DFT results

## SrLaY2Co intermetallic (P2/m, No. 10), Zr replacing La (Zr_La), 1 of 6 replaced
r²SCAN+SOC results
remark: doubtful: it includes the strain energy of another functional's geometry
substitutional energy: 0.55 eV

## MnFe2Ni intermetallic (P3m1, No. 156), (11-20) surface, 6.1 Å thick
DFT-HSE06 results
DOS near EF (about ±0.2 eV): 0.277 states/eV per atom
spin polarization near the Fermi level: -12.26 %
maximum local spin moment: 4.336 Bohr magnetons

## Y2IrGa3 intermetallic (P6_3/mmc, No. 194), Ge replacing Ga (Ge_Ga), 1 of 18 replaced
BLYP results
DOS near EF (about ±0.4 eV): 0.616 states/eV per atom

## Ag1 As1 Ge1 O5 (C2/c, No. 15), neutral As-on-Ge antisite (As_Ge), 32-atom cell, μi = μi(pure element)
DFT-HSE06 results
remark: doubtful: it includes the strain energy of another functional's geometry
E_form: 3.14 eV